Relaxed structures from a DFT study of Sb on Co's site in Co (Fm-3m)

They can include metastable forms and reference structures, such as a clean host or a free molecule. Learned potentials proposed many of the starting structures, and made any amorphous part.

A periodic cell (Co107Sb, net moment 180.6 μB), relaxed in RPBE:
108
Lattice="0 -10.6665 0 -10.6665 0 0 0 0 -10.6665" pbc="T T T"
Co -7.116 -8.888 -8.894
Co -3.56 -8.889 -8.894
Sb -0.005 -8.89 -8.896
Co -5.337 -7.112 -8.893
Co -8.815 -7.034 -8.894
Co -1.86 -7.033 -8.895
Co -7.106 -5.325 -8.894
Co -3.568 -5.324 -8.894
Co -0.004 -5.334 -8.895
Co -8.894 -3.556 -8.894
Co -5.337 -3.556 -8.894
Co -1.781 -3.555 -8.894
Co -7.107 -1.787 -8.895
Co -3.569 -1.787 -8.894
Co -0.002 -1.776 -8.893
Co -8.814 -0.079 -8.894
Co -1.86 -0.079 -8.896
Co -5.337 0.001 -8.894
Co -5.336 -8.889 -7.117
Co -7.103 -7.102 -7.107
Co -3.57 -7.103 -7.107
Co -8.884 -5.323 -7.108
Co -5.337 -5.326 -7.114
Co -1.791 -5.323 -7.107
Co -7.108 -3.556 -7.114
Co -3.567 -3.556 -7.114
Co -0.004 -3.555 -7.118
Co -8.883 -1.789 -7.107
Co -5.337 -1.785 -7.114
Co -1.792 -1.787 -7.108
Co -7.106 -0.01 -7.107
Co -3.57 -0.009 -7.107
Co -8.815 -8.889 -7.04
Co -1.859 -8.889 -7.038
Co -0.006 -7.034 -7.04
Co -0.003 -0.079 -7.038
Co -7.107 -8.889 -5.331
Co -3.568 -8.889 -5.33
Co -0.004 -8.889 -5.339
Co -8.884 -7.102 -5.329
Co -5.337 -7.109 -5.332
Co -1.791 -7.103 -5.329
Co -7.111 -5.329 -5.335
Co -3.563 -5.329 -5.335
Co -0.004 -5.325 -5.331
Co -8.89 -3.556 -5.332
Co -5.337 -3.556 -5.337
Co -1.784 -3.556 -5.331
Co -7.111 -1.782 -5.334
Co -3.564 -1.782 -5.334
Co -0.004 -1.786 -5.33
Co -8.883 -0.01 -5.329
Co -5.337 -0.003 -5.332
Co -1.792 -0.009 -5.329
Co -0.003 -10.665 -3.56
Co -8.893 -8.888 -3.56
Co -5.337 -8.889 -3.561
Co -1.781 -8.889 -3.561
Co -7.107 -7.108 -3.561
Co -3.567 -7.108 -3.561
Co -0.004 -7.112 -3.56
Co -8.89 -5.326 -3.561
Co -5.337 -5.332 -3.561
Co -1.784 -5.326 -3.561
Co -7.113 -3.556 -3.561
Co -3.561 -3.556 -3.561
Co -0.004 -3.556 -3.561
Co -8.89 -1.786 -3.561
Co -5.337 -1.779 -3.561
Co -1.784 -1.785 -3.561
Co -7.107 -0.003 -3.561
Co -3.567 -0.003 -3.561
Co -7.106 -8.888 -1.793
Co -3.569 -8.889 -1.793
Co -0.004 -8.889 -1.783
Co -8.883 -7.101 -1.793
Co -5.337 -7.109 -1.792
Co -1.791 -7.102 -1.793
Co -7.11 -5.329 -1.788
Co -3.564 -5.329 -1.788
Co -0.004 -5.325 -1.792
Co -8.89 -3.556 -1.791
Co -5.337 -3.555 -1.785
Co -1.785 -3.556 -1.791
Co -7.11 -1.782 -1.787
Co -3.564 -1.782 -1.788
Co -0.004 -1.788 -1.793
Co -8.884 -0.01 -1.793
Co -5.337 -0.003 -1.791
Co -1.79 -0.01 -1.794
Co -8.814 -8.889 -0.085
Co -1.862 -8.889 -0.085
Co -0.004 -7.032 -0.083
Co -0.004 -0.08 -0.084
Co -5.337 -8.888 -0.005
Co -7.105 -7.101 -0.016
Co -3.57 -7.101 -0.016
Co -8.883 -5.324 -0.015
Co -5.337 -5.327 -0.009
Co -1.791 -5.323 -0.015
Co -7.107 -3.556 -0.008
Co -3.567 -3.555 -0.008
Co -0.003 -3.555 -0.005
Co -8.884 -1.788 -0.016
Co -5.337 -1.786 -0.008
Co -1.79 -1.788 -0.014
Co -7.105 -0.009 -0.015
Co -3.57 -0.01 -0.015

A periodic cell (Co107Sb, net moment 179.4 μB), relaxed in RPBE:
108
Lattice="0 -10.6665 0 -10.6665 0 0 0 0 -10.6665" pbc="T T T"
Co -7.113 -8.889 -8.889
Co -3.554 -8.889 -8.889
Sb 0 -8.889 -8.889
Co -5.333 -7.111 -8.889
Co -8.811 -7.033 -8.889
Co -1.856 -7.033 -8.889
Co -7.102 -5.324 -8.889
Co -3.565 -5.324 -8.889
Co 0 -5.335 -8.889
Co -8.889 -3.555 -8.889
Co -5.333 -3.555 -8.889
Co -1.778 -3.555 -8.889
Co -7.102 -1.787 -8.889
Co -3.565 -1.787 -8.889
Co 0 -1.776 -8.889
Co -8.811 -0.078 -8.889
Co -1.856 -0.078 -8.889
Co -5.333 0 -8.889
Co -5.333 -8.889 -7.111
Co -7.1 -7.1 -7.1
Co -3.566 -7.1 -7.1
Co -8.878 -5.323 -7.1
Co -5.333 -5.325 -7.107
Co -1.788 -5.323 -7.1
Co -7.103 -3.555 -7.107
Co -3.564 -3.555 -7.107
Co 0 -3.555 -7.111
Co -8.878 -1.788 -7.1
Co -5.333 -1.786 -7.107
Co -1.788 -1.788 -7.1
Co -7.1 -0.011 -7.1
Co -3.566 -0.011 -7.1
Co -8.811 -8.889 -7.033
Co -1.856 -8.889 -7.033
Co 0 -7.033 -7.033
Co 0 -0.078 -7.033
Co -7.102 -8.889 -5.324
Co -3.565 -8.889 -5.324
Co 0 -8.889 -5.335
Co -8.878 -7.1 -5.323
Co -5.333 -7.107 -5.325
Co -1.788 -7.1 -5.323
Co -7.106 -5.328 -5.328
Co -3.561 -5.328 -5.328
Co 0 -5.324 -5.324
Co -8.885 -3.555 -5.325
Co -5.333 -3.555 -5.332
Co -1.781 -3.555 -5.325
Co -7.106 -1.783 -5.328
Co -3.561 -1.783 -5.328
Co 0 -1.787 -5.324
Co -8.878 -0.011 -5.323
Co -5.333 -0.004 -5.325
Co -1.788 -0.011 -5.323
Co -8.889 -8.889 -3.555
Co -5.333 -8.889 -3.555
Co -1.778 -8.889 -3.555
Co -7.103 -7.107 -3.555
Co -3.564 -7.107 -3.555
Co 0 -7.111 -3.555
Co -8.885 -5.325 -3.555
Co -5.333 -5.332 -3.555
Co -1.781 -5.325 -3.555
Co -7.109 -3.555 -3.555
Co -3.557 -3.555 -3.555
Co 0 -3.555 -3.555
Co -8.885 -1.786 -3.555
Co -5.333 -1.779 -3.555
Co -1.781 -1.786 -3.555
Co -7.103 -0.004 -3.555
Co -3.564 -0.004 -3.555
Co 0 0 -3.555
Co -7.102 -8.889 -1.787
Co -3.565 -8.889 -1.787
Co 0 -8.889 -1.776
Co -8.878 -7.1 -1.788
Co -5.333 -7.107 -1.786
Co -1.788 -7.1 -1.788
Co -7.106 -5.328 -1.783
Co -3.561 -5.328 -1.783
Co 0 -5.324 -1.787
Co -8.885 -3.555 -1.786
Co -5.333 -3.555 -1.779
Co -1.781 -3.555 -1.786
Co -7.106 -1.783 -1.783
Co -3.561 -1.783 -1.783
Co 0 -1.787 -1.787
Co -8.878 -0.011 -1.788
Co -5.333 -0.004 -1.786
Co -1.788 -0.011 -1.788
Co -8.811 -8.889 -0.078
Co -1.856 -8.889 -0.078
Co 0 -7.033 -0.078
Co 0 -0.078 -0.078
Co -5.333 -8.889 0
Co -7.1 -7.1 -0.011
Co -3.566 -7.1 -0.011
Co -8.878 -5.323 -0.011
Co -5.333 -5.325 -0.004
Co -1.788 -5.323 -0.011
Co -7.103 -3.555 -0.004
Co -3.564 -3.555 -0.004
Co 0 -3.555 0
Co -8.878 -1.788 -0.011
Co -5.333 -1.786 -0.004
Co -1.788 -1.788 -0.011
Co -7.1 -0.011 -0.011
Co -3.566 -0.011 -0.011

A periodic cell (Co107Sb, net moment 170 μB), relaxed in PBEsol:
108
Lattice="0 -10.3999 0 -10.3999 0 0 0 0 -10.3999" pbc="T T T"
Co -6.935 -8.667 -8.667
Co -3.465 -8.667 -8.667
Sb 0 -8.667 -8.667
Co -8.593 -6.859 -8.667
Co -5.2 -6.933 -8.667
Co -1.807 -6.859 -8.667
Co -6.924 -5.191 -8.667
Co -3.476 -5.191 -8.667
Co 0 -5.202 -8.667
Co -8.666 -3.467 -8.667
Co -5.2 -3.467 -8.667
Co -1.734 -3.467 -8.667
Co -6.924 -1.742 -8.667
Co -3.476 -1.742 -8.667
Co 0 -1.731 -8.667
Co -8.593 -0.074 -8.667
Co -1.807 -0.074 -8.667
Co -5.2 0 -8.667
Co -8.593 -8.667 -6.859
Co -5.2 -8.667 -6.933
Co -1.807 -8.667 -6.859
Co -6.923 -6.924 -6.924
Co -3.477 -6.924 -6.924
Co 0 -6.859 -6.859
Co -8.657 -5.189 -6.924
Co -5.2 -5.193 -6.93
Co -1.743 -5.189 -6.924
Co -6.926 -3.467 -6.93
Co -3.474 -3.467 -6.93
Co 0 -3.467 -6.933
Co -8.657 -1.744 -6.924
Co -5.2 -1.74 -6.93
Co -1.743 -1.744 -6.924
Co 0 -0.074 -6.859
Co -6.923 -0.01 -6.924
Co -3.477 -0.01 -6.924
Co -6.924 -8.667 -5.191
Co -3.476 -8.667 -5.191
Co 0 -8.667 -5.202
Co -8.657 -6.924 -5.189
Co -5.2 -6.93 -5.193
Co -1.743 -6.924 -5.189
Co -6.929 -5.195 -5.195
Co -3.471 -5.195 -5.195
Co 0 -5.191 -5.191
Co -8.664 -3.467 -5.193
Co -5.2 -3.467 -5.198
Co -1.736 -3.467 -5.193
Co -6.929 -1.738 -5.195
Co -3.471 -1.738 -5.195
Co 0 -1.742 -5.191
Co -8.657 -0.01 -5.189
Co -5.2 -0.003 -5.193
Co -1.743 -0.01 -5.189
Co -8.666 -8.667 -3.467
Co -5.2 -8.667 -3.467
Co -1.734 -8.667 -3.467
Co -6.926 -6.93 -3.467
Co -3.474 -6.93 -3.467
Co 0 -6.933 -3.467
Co -8.664 -5.193 -3.467
Co -5.2 -5.198 -3.467
Co -1.736 -5.193 -3.467
Co -6.932 -3.467 -3.467
Co -3.468 -3.467 -3.467
Co 0 -3.467 -3.467
Co -8.664 -1.74 -3.467
Co -5.2 -1.735 -3.467
Co -1.736 -1.74 -3.467
Co -6.926 -0.003 -3.467
Co -3.474 -0.003 -3.467
Co 0 0 -3.467
Co -6.924 -8.667 -1.742
Co -3.476 -8.667 -1.742
Co 0 -8.667 -1.731
Co -8.657 -6.924 -1.744
Co -5.2 -6.93 -1.74
Co -1.743 -6.924 -1.744
Co -6.929 -5.195 -1.738
Co -3.471 -5.195 -1.738
Co 0 -5.191 -1.742
Co -8.664 -3.467 -1.74
Co -5.2 -3.467 -1.735
Co -1.736 -3.467 -1.74
Co -6.929 -1.738 -1.738
Co -3.471 -1.738 -1.738
Co 0 -1.742 -1.742
Co -8.657 -0.01 -1.744
Co -5.2 -0.003 -1.74
Co -1.743 -0.01 -1.744
Co -8.593 -8.667 -0.074
Co -1.807 -8.667 -0.074
Co 0 -6.859 -0.074
Co 0 -0.074 -0.074
Co -5.2 -8.667 0
Co -6.923 -6.924 -0.01
Co -3.477 -6.924 -0.01
Co -8.657 -5.189 -0.01
Co -5.2 -5.193 -0.003
Co -1.743 -5.189 -0.01
Co -6.926 -3.467 -0.003
Co -3.474 -3.467 -0.003
Co 0 -3.467 0
Co -8.657 -1.744 -0.01
Co -5.2 -1.74 -0.003
Co -1.743 -1.744 -0.01
Co -6.923 -0.01 -0.01
Co -3.477 -0.01 -0.01
